{"formula": "gallium(III) nitride", "case": "B on the Ga site paired with In on the Ga site, charge 0, C1 symmetry, local vibrational mode: the 2nd highest of 7 found about its light atoms", "xc": "PBEsol at r²SCAN's lattice", "remark": "the defect has a further local mode, which wasn't calculated; may lie within the host's longitudinal optical band", "harmonic vibrational frequency [cm-1]": 749}
{"formula": "bare Rh(111)", "case": "C atom (bonded to 2 H and 2 C) of intact adsorbed CpH, coverage 1.01 per nm²", "xc": "r²SCAN on r²SCAN+rVV10 geometries", "ground-state partial charge on C from Bader analysis [e]": 0.01, "Bader charge on C in the core-hole state, including the charge of the hole [e]": -1.07, "number of electrons gained by the adsorbate on core-hole formation from Bader analysis, which overestimates the charge transfer": 0.67}
{"formula": "gaseous WCl4(OiPr)2", "case": "name: tetrachlorodiisopropoxotungsten", "xc": "G0W0@ωB97X-D3(BJ)//ωB97X-D3(BJ)", "remark": "not checked against measurements", "binding energy of occupied level 7 counted down from the HOMO, degenerate levels counted once [eV]": 11.5, "binding energy of occupied level 8 counted down from the HOMO, degenerate levels counted once [eV]": 11.6, "binding energy of occupied level 9 counted down from the HOMO, degenerate levels counted once [eV]": 12.3, "binding energy of occupied level 10 counted down from the HOMO, degenerate levels counted once [eV]": 12.6, "binding energy of occupied level 11 counted down from the HOMO, degenerate levels counted once [eV]": 12.6, "binding energy of occupied level 12 counted down from the HOMO, degenerate levels counted once [eV]": 12.9}
{"formula": "non-crystalline In–Ga–Zn oxide with [In]:[Ga]:[Zn] = 1:1:4", "case": "O atom (neighbours Ga at 1.86 Å (which has 4 O), Zn at 1.93 Å (4 O), In at 2.13 Å (3 O); 2.64 Å from the defect) at an O vacancy (charge 0; the missing O was bonded to 1 In and 2 Zn; nearest metals Zn at 1.6 Å, Zn at 1.7 Å, In at 1.8 Å, Zn at 2.8 Å and In at 3.0 Å)", "xc": "LAK on r²SCAN geometries", "remark": "such values missed their lab check; a learned potential made the glass", "C_Q (e²qQ/h) of ¹⁷O [MHz]": 3.91, "electric field gradient asymmetry parameter": 0.75}
{"formula": "cyclo[C(CH)CCHCHCH]* → cyclo[C(CH)CCCHCH]* + H* on the Al-terminated (10-11) surface of Ni2Al3", "xc": "optB88-vdW//rev-vdW-DF2", "remark": "the same calculation in rev-vdW-DF2 missed its lab check", "activation energy (E_a) relative to the adsorbed reactant state [eV]": 1.28}
{"formula": "amorphous Si3N4 with 4.3 F and 4.3 NH per nm²", "case": "etch step (*N)3SiF + HF(g) + NH3(g) → (*N)2SiF2 + *NH + NH3(g) (HF breaking the Si-N back bond, with NH3 as the proton's relay), at the Si that starts bonded to F at 1.58, N at 1.73, N at 1.77 and N at 1.80 Å, whose 1.80 Å bond breaks, 1.16 nm² cell", "xc": "RPBE//r²SCAN+rVV10", "remark": "r2SCAN+rVV10 missed its lab check on barriers; a barrierless path may exist; a higher saddle may lie on the way; a lower path may exist; its edge-sharing tetrahedra may be unusually reactive; one patch of a glass that a learned potential made; one site of one small amorphous model; the saddle covers only a later part of the step; the saddle covers only part of the step; the surface is metastable, as it has a lower form", "ΔE‡_rev (adsorbed products → TS) [eV]": 3.23}
{"formula": "gaseous ZnMe(OMe)", "case": "name: methoxo(methyl)zinc", "xc": "binary-encounter-Bethe (BEB) theory on Hartree-Fock orbitals with an ωB97M-V threshold", "remark": "not checked against measurements", "total ionisation cross section σ_ion for 10 eV electrons [Å²]": 0.0540}
{"formula": "Zn solute at the Al Σ5(310)[001] STGB (fcc)", "case": "GB solute coverage = 0.99 atoms nm⁻²", "xc": "r²SCAN", "remark": "this method missed its lab check", "impurity segregation energy at its preferred segregation site, relative to its preferred site in bulk aluminum (negative if bound) [eV]": -0.19}
{"formula": "the reaction Al(C2H5)Cl* → Al(C2H5)* + Cl* on Al-terminated D023-ZrAl3(110)", "xc": "RPBE//rev-vdW-DF2", "activation energy (E_a) relative to the adsorbed reactant state [eV]": 0.10}
{"formula": "indium vacancy with incorporated hydrogen near the interface between amorphous HfO2 and the amorphous In2O3 beneath it", "case": "a-In2O3 side of interface 1, d = 0.8 Å", "xc": "TASK", "remark": "one site in one model; one charge is only metastable; the glass itself may hold the carrier; includes a wider rearrangement of the stack; involves a charge at which the stack's own anions bond to each other; the same calculation in HSE06 missed its lab check", "thermodynamic transition level ε(+3/+2) relative to the valence band maximum of amorphous In2O3 [eV]": -0.13}
{"formula": "gas-phase reaction Co(Me-amd)3 + H2O → Co(OH)(Me-amd)2 + HMe-amd", "case": "Me-amd: N,N'-dimethylacetamidinato", "xc": "transition-state theory on r²SCAN-D4//PBE0-D3(BJ)", "remark": "not checked against measurements; the saddle lies below the separated products; the program warned about an electronic state; the products need a change of spin; the barrier from the reactants' complex may be much higher", "log10(k_obs/s⁻¹) under pseudo-first-order conditions, 100 Pa co-reactant, 200 °C": -1.9, "log10(k_obs/s⁻¹) under pseudo-first-order conditions, 100 Pa co-reactant, 300 °C": -1.0, "log10(k_obs/s⁻¹) under pseudo-first-order conditions, 100 Pa co-reactant, 400 °C": -0.4}
{"formula": "Ni(CH2CHCH2)2* → Ni(CH2CHCH2)(CH2CCH2)* + H* on the Ni-terminated (100) surface of δ-Ni2Si (b < a < c setting) with 8.6 SiCl/nm² preadsorbed", "case": "slab area 1.05 × 10⁻¹⁴ cm² per cell", "xc": "optB88-vdW//rev-vdW-DF2", "remark": "this method puts whole depositions too far uphill; the surface itself rearranges; the layer rearranges into a lower form than its reference; an adsorbed state may be short-lived; the layer has a lower arrangement that the search missed", "reaction energy relative to isolated adsorbed species, without coadsorbate interactions [eV]": 1.46}